According to r2SCAN+rVV10 shifted to the HSE06 gap, C10H16Br4Se in C2/c, No. 15 has a n_b(589 nm) of 1.79, an index of refraction at 14° to the a-axis for a wavelength of 589 nm of 1.80 and a refractive index at 589 nm at 57° to the c axis of 2.23.